| compound | symmetry | theory | electrical resistivity of a square nanowire 8 nm wide at room temperature (r2SCAN) [uOhm cm] |
|---|---|---|---|
| SrPt₂Si (strontium platinum silicide) | No. 166 | r2SCAN | 17.4 |
| DySc₂Ru₂Ir intermetallic | No. 123 | r2SCAN | 11.7 |
| CaNi₂CuZn₂ intermetallic | No. 65 | r2SCAN | 14.5 |
| LaGa2 | P6/mmm | r2SCAN | 62.4 |
| TiV₅B₈ (titanium vanadium boride) | No. 115 | r2SCAN | 29.7 |
| SrPtSb (strontium platinum antimonide) | No. 187 | r2SCAN | 28.6 |
| KZr₅N₆ (potassium zirconium nitride) | No. 164 | r2SCAN | 53.6 |
| TiNbB4 | P6/mmm | r2SCAN | 16.2 |
| Ti₅ReOs₄ intermetallic | No. 166 | r2SCAN | 23.3 |
| Au₅CdSi (gold cadmium silicide) | No. 123 | r2SCAN | 22.2 |
| Rb₂KAg₉Au₆ intermetallic | No. 191 | r2SCAN | 15.3 |
| SrCu9Al4 | I4/mcm | r2SCAN | 22.8 |
| HfTi₂B₆ (hafnium titanium boride) | No. 191 | r2SCAN | 27.4 |
| PrNiZnAl₃ intermetallic | No. 187 | r2SCAN | 51.9 |
| HfTaC₂ (hafnium tantalum carbide) | No. 166 | r2SCAN | 29.8 |
| Ti₅B₄C₃ | No. 164 | r2SCAN | 40.8 |
| CaAg₅Cd intermetallic | No. 119 | r2SCAN | 26.2 |
| Nb3Mo2Tc3 | Pmmm | r2SCAN | 18.4 |
| ScZr₂N₃ (scandium zirconium nitride) | No. 186 | r2SCAN | 51.3 |
| Cu₃Sn₂Sb (copper tin antimonide) | No. 194 | r2SCAN | 20.4 |
| MgHf₃N₄ (magnesium hafnium nitride) | No. 221 | r2SCAN | 24.6 |
| Sc₂TiN₂ (scandium titanium nitride) | No. 164 | r2SCAN | 33.8 |
| HfZn | Pm-3m | r2SCAN | 60.1 |
| Nb₂MoSe (niobium molybdenum selenide) | No. 129 | r2SCAN | 80.1 |
| SrRhGa₂Al₄ intermetallic | No. 123 | r2SCAN | 22.3 |
| TaNb | Pm-3m | r2SCAN | 21.8 |
| Zn₃Al intermetallic | No. 123 | r2SCAN | 10.0 |
| SrC6H | P-6m2 | r2SCAN | 14.7 |
| half-Heusler SnCuMg | - | r2SCAN | 16.8 |
| Mg3Zr4N7 | R3 | r2SCAN | 75.4 |
| Pt₄ZnSi₃ (platinum zinc silicide) | No. 31 | r2SCAN | 43.2 |
| In₇SnO₁₂ (indium tin oxide) | No. 148 | r2SCAN | 73.1 |